HSE06@PBE gives HfSiC2 (space group P63mc) (pressurized to 7.5 GPa) a calculated smallest direct gap of 1.757 eV.

DFT (r2SCAN) predicts that In6PAs4Sb (space group Pm) (-2% biaxial strain in the (001) plane) has a volume of 28.3 Å³/atom.

DFT (PBE) predicts that MnFe2PtNi8 (space group P4mm) has a volume of 11.7 Å³/atom.

PET-OMat-S (machine-learned potential) gives NiAl (space group P4/mmm) (at the lattice parameters of TiAl) an elastic constant C44 of 11.14 GPa, a Poisson's ratio (Hill average) of 0.242, a longitudinal speed of sound in a polycrystal of 3.829 km/s, a transverse speed of sound in a polycrystal of 2.233 km/s and an elastic Debye temperature of 291.3 K. Experimentally, unstrained NiAl (Pm-3m) has a Poisson's ratio of 0.313 (298 K).

optB86b-vdW gives SnBi (space group Fm-3m) (remark: doubtful) a mean Fermi velocity of 12.85 10⁵ m/s.

SCAN gives Cd2STe (space group P3m1) (+1.5% biaxial strain in the (0001) plane) a calculated smallest direct gap of 0.426 eV.

PET-OMAD-S (machine-learned potential) predicts that TaTiN2 (space group P-6m2) has a lowest optical phonon at the zone centre (negative if imaginary) of 188.8 cm⁻¹.

DFT (PBEsol) predicts that CoNi4Pd5 (space group P-6m2) (remark: doubtful) has a formation energy of 0.10 eV/atom.

DFT (PBE) predicts that a sheet of IrAsI (+1.5% biaxial strain in its plane) has a calculated band gap of 0.00 eV.

r2SCAN+rVV10 gives MoRu3 (space group Pm-3m) a volume of 14.0 Å³/atom.

rev-vdW-DF2 gives HgB2CSi (space group Pmn21) a density of states within about 0.2 eV of the Fermi level of 0.130 states/eV per atom.

DFT (PBEsol) gives anduoite (RuAs2) (biaxially strained by +2.4% in the (001) plane) a longest distance from As to its first shell of neighbours of 2.559 Å and a strain normal to the (001) plane of -1.170 %.

LDA (VWN) predicts that Cu6ZnGe (space group P-6m2) (biaxially strained by +1.6% in the (0001) plane) has a density of states within about 0.2 eV of the Fermi level of 0.322 states/eV per atom.

DFT (r2SCAN) gives ZrCo3B2 (space group P6/mmm) a lowest optical phonon at the zone centre (negative if imaginary) of 146.9 cm⁻¹.

DFT (r2SCAN) gives Ga3InN4 (space group Cm) a hole mass (harmonic mean over directions) of 0.390 m_e.

EAM (force field) predicts that TiW4 (space group Fmmm) (biaxially strained by -0.8% in the (001) plane) has an energy relative to the unstrained cell of 3.245 meV/atom and a mean in-plane stress, positive in tension of -4.075 GPa.